an O vacancy with added N near the interface of amorphous ZrO2 on amorphous Al2O3, 0.1 Å into the amorphous Al2O3 from interface 1; HISS (remark: one site in one model; the same calculation in HSE06 missed its lab check); transition level above valence band of amorphous ZrO2 (+2/0) 2.36 eV; transition level above valence band of amorphous ZrO2 (0/-1) 3.02 eV